[HSE06 on r2SCAN geometries] underdense amorphous InGaZnO4 of density 4.75 g/cm³, O atom (neighbours Ga at 1.82 Å (which has 4 O), In at 2.10 Å (4 O), In at 2.23 Å (5 O); 3.16 Å from the defect) at an O vacancy (charge +2; the missing O was bonded to 1 In and 2 Zn; nearest metals In at 2.3 Å, Zn at 2.5 Å, Zn at 2.8 Å, Ga at 3.2 Å and Ga at 3.4 Å) (remark: such values missed their lab check; a learned potential made the glass): quadrupole coupling C_Q of ¹⁷O = 4.46 MHz, field-gradient asymmetry η = 0.28